Simulation summary

hexagonal titanium diboride by r²SCAN -> ρλ along the c-axis 26.66 10⁻¹⁶ Ω m²
rock-salt titanium carbide, under biaxial strain of -1.2% in the (001) plane by rev-vdW-DF2 -> ρλ along the c-axis 22.92 10⁻¹⁶ Ω m², energy relative to the unstrained structure 5.711 meV atom⁻¹, average of the two in-plane principal stresses (tension taken as positive) -7.667 GPa